Simulation summary

At the HLE16 level, Cs2 I2 Na2 O1 (space group #139) (remark: doubtful) shows a harmonic average of the effective mass of holes over crystal directions of 5.676 m₀.